crystal, case, functional, remark, piezoelectric tensor element e33 [C/m2], piezoelectric tensor element e31 [C/m2], piezoelectric tensor element e32 [C/m2], piezoelectric tensor element e15 [C/m2], piezoelectric tensor element e24 [C/m2]
HfO₂ (polar orthorhombic Pca2₁) doped with Co on 6.25% of the cation sublattice and charge-balanced by vacancies on 3.12% of O sites, "zero stress, single Hf₃₀Co₂O₆₂ SQS, single domain, axis 1 ∥ long axis, axis 3 ∥ P (fluorite reference)", HSE06 hybrid DFT, not checked against measurements, -1.08, -1.73, -1.42, -0.30, 0.42